Computed values

Within PET-OMat-S (machine-learned potential), tetragonal ordered SnTe0.5S0.5 in P4/mmm is found to have an energy of mixing from SnTe and SnS in the Fm-3m structure of 85.17 meV/atom.